Computed values

- Bi2FeAlO6 (P4/mmm), at 8 GPa: PBEsol+U (remark: doubtful) magnetic moment 0.50 μB per atom
- CdCu3S4 (#99): PBE (remark: doubtful: it includes the strain energy of another functional's geometry) formation energy -0.07 eV per atom
- MnFe6Pt2Pd (#99), +1% axial strain along [001] at fixed cross-section: PBEsol magnetic moment 1.66 μB per atom
- inverse perovskite Ti3AlN, biaxial ε∥ = +0.75%, (001) plane: PBEsol energy relative to the unstrained cell 0.479 meV/atom, mean in-plane stress, positive in tension 1.285 GPa
- La2NiGeO6 (#123): LDA magnetic moment 0.06 μB per atom
- C15 SrPd2: r²SCAN density of states within about 0.2 eV of the Fermi level 0.381 states/eV per atom
- Sr2AlBiO6 (P4/mmm), on the lattice of Sr2ScBiO6: PBEsol calculated band gap 0.00 eV
- Ga4As3Bi (Pmm2), at 4 GPa: LDA density of states within about 0.2 eV of the Fermi level 0.015 states/eV per atom